Compound	Symmetry	Case	Theory	Remark	Work function [eV]
orthorhombic MgAg2TeSe4	Imma, #74	(110)-oriented surface, 13.9 Å thick film	PBEsol	-	4.86
trigonal Hf3TiBi2P2	P3m1, #156	(11-20)-oriented surface, 9.4 Å thick film	GAM	-	3.96
tetragonal Ca4Zn3In	I4/mmm, #139	(100)-oriented surface, 10.4 Å thick film	r²SCAN+D3(BJ)-ATM	-	3.16
orthorhombic ScZnSn	Pnma, #62	(010)-oriented surface, 8.6 Å thick film	HSE06	-	4.26
tetragonal TaCuZn2	P4mm, #99	(110)-oriented surface, 4.0 Å thick film	PBEsol	-	4.17
TaMn2S6	-	substitutional selenium impurity at the sulfur site (next to 2 Mn and 1 Ta) in a sheet, substituted fraction x = 1/18	BEEF-vdW	doubtful: the result may have an error that comes from the set-up or the analysis	5.73
tetragonal WRuNi2	I-4m2, #119	(100)-oriented surface, 3.7 Å thick film	r²SCAN	-	4.85
tetragonal CaNi2In2	I4/mmm, #139	(100)-oriented surface, 4.3 Å thick film	vdW-DF	-	3.16
MgCd2Cl6	-	neutral Cl vacancy (next to 1 Cd and 2 Mg) in a sheet, 27-atom cell	PBEsol+D3	doubtful	4.83
orthorhombic Mo2RhNi	Pmmm, #47	(110)-oriented surface, 6.6 Å thick film	TASK	-	4.53
IrCo5	P-62m	(10-10) surface, 15.1 Å film	HSE06	-	4.30
orthorhombic Ni5Ge	Cmmm, #65	(010)-oriented surface, 10.4 Å thick film	PBEsol	-	5.02
rhombohedral SrPtAl2	R-3m, #166	(11-20)-oriented surface, 4.3 Å thick film	MGGAC	-	2.52
cubic V4SbSe8	F-43m, #216	(001)-oriented surface, 10.2 Å thick film	HSE06	doubtful	5.39
orthorhombic NbPdSi	Pnma, #62	(110)-oriented surface, 8.1 Å thick film	r²SCAN	-	4.10
orthorhombic Ta3Mo	Pmma, #51	(100)-oriented surface, 4.6 Å thick film	vdW-DF-cx	-	4.23
Nb4B2SnS	P-6m2	(11-20) surface, 8.2 Å film	LDA	-	4.02
tetragonal Ti2Pd3Ag	P4/mmm, #123	(110)-oriented surface, 8.0 Å thick film	r²SCAN	-	4.34
hexagonal Mg3Y3IrZn2	P-62m, #189	(10-10)-oriented surface, 6.2 Å thick film	r²SCAN+SOC	-	3.02
Ca2YGa6	P6/mmm	(10-10) surface, 19.0 Å film	r²SCAN	-	4.14
NiAu2Zn3	-	film, in (101) orientation,, thickness ≈ 9 Å, indices referred to the ordered cell, Pd substituted for the outermost Au	HSE06	-	4.28
silicon(II) sulfide	-	neutral sulfur-on-silicon antisite in a sheet, 48-atom supercell	SOGGA	doubtful	5.49
tetragonal CoAlGe	P4/nmm, #129	(100)-oriented surface, 7.8 Å thick film	r²SCAN	-	4.80
tetragonal Pd6ZnSi	I4/mmm, #139	(100)-oriented surface, 4.0 Å thick film	HSE06	doubtful	4.95
tetragonal TaNb4	I4/m, #87	(001)-oriented surface, 8.2 Å thick film	HSE06	-	3.50
trigonal nickel monoselenide	P-3m1, #164	nanosheet, N = 2 layers	HSE06	-	5.00
V2Cr2GaSe8	Imm2	(110) surface, 15.1 Å film	PBEsol	-	5.05
ScPtNiGa	P63mc	(10-10) surface, 10.8 Å film	optPBE-vdW	-	4.04
Pd5Zn2Si	Pbam	(100) surface, 10.7 Å film	PBEsol	-	4.54
tetragonal YbAg2Si2	I4/mmm, #139	(100)-oriented surface, 6.2 Å thick film	r²SCAN	-	4.12
hexagonal FeCo3Ni3	P6_3/m, #176	(10-10)-oriented surface, 11.3 Å thick film	HSE06	-	4.24
Fe2Pt2Ni5	-	film, in (100) orientation,, thickness ≈ 12 Å, indices referred to the ordered cell, Mn substituted for the outermost Ni	PBEsol	-	4.96